Os(0001) on Mg3Sb2(10-11), lattice match 2; r²SCAN+rVV10 with HSE06 band edges (remark: this method failed a lab check: a barrier's change between two metals on one substrate); electron barrier: -0.174 eV; hole barrier: 0.691 eV
Al0.0625Ga0.9375As0.5625Sb0.4375/AlAs on In0.375Al0.625As(001); HSE06 with spin–orbit coupling; electron barrier from the first layer into the second: 0.0443 eV; hole barrier from the first layer into the second: 0.849 eV; calculated first layer's gap: 0.845 eV; calculated second layer's gap: 1.74 eV
cubic ZnS(110) with a LiF(100) overlayer; r²SCAN+rVV10 with HSE06 band edges; valence offset (film less substrate): -3.80 eV; conduction offset (film less substrate): 4.65 eV
ZnSiN2(010) with a MgGeN2(010) overlayer; r²SCAN+rVV10 with HSE06 band edges; valence offset (film less substrate): -0.121 eV; conduction offset (film less substrate): -0.834 eV
GaAs(110) with a KMgF3(110) overlayer, lattice match 2; r²SCAN+rVV10 with HSE06 band edges; valence offset (film less substrate): -6.71 eV; conduction offset (film less substrate): 1.78 eV
ZnO(10-10) with a rhombohedral Ga2O3(01-12) overlayer; r²SCAN+rVV10 with HSE06 band edges; valence offset (film less substrate): -1.13 eV; conduction offset (film less substrate): 0.979 eV
Pm-3m FeCo(110) on Pm-3m BaSnO3(100), fit 2; r²SCAN+rVV10 (remark: this method failed a lab check: work of separation); work of separation: 1.92 J/m²
Pd4InSn (Pmc21), (120) surface; r2SCAN meta-GGA; surface energy: 1.3 J/m2
Mo(110) coating on Ta-terminated tungsten carbide-type TaN(0001); r²SCAN+rVV10; work of separation: 6.42 J/m²; work of adhesion (at most twice the metal's surface energy): 6.42 J/m²; contact angle: 25.1 degrees; spacing: 2.38 Å
perovskite CaSnO3(001) covered by V3B2(201); r²SCAN+rVV10; shortest distance across: 1.94 Å; interface dipole: 0.945 eV
cubic ZnS(110) covered by Ti2GaN(0001); r²SCAN+rVV10 (remark: this method failed a lab check: work of separation); work of separation: 2.89 J/m²
CaF2(110) with a MgF2(110) overlayer, lattice match 3; r²SCAN+rVV10 with HSE06 band edges; valence offset (film less substrate): -0.424 eV; conduction offset (film less substrate): -0.285 eV
VN(100) covered by BaNb4O6(100), lattice match 2; r²SCAN+rVV10; work of separation: 3.56 J/m²; shortest distance across: 2.07 Å; contact potential: -0.468 eV
P63/mmc Sr(10-11) on P63mc AlN(10-10); r²SCAN+rVV10 (remark: this method failed a lab check: work of separation); work of separation: 1.53 J/m²
SnNb2O6(100) covered by cubic ZnS(110); r²SCAN+rVV10; work of separation: 0.376 J/m²; shortest distance across: 1.98 Å; interface dipole: 1.47 eV
molybdenum beryllium boride (Mo2Be3B2) (C2/m); r2SCAN meta-GGA; bulk modulus: 225 GPa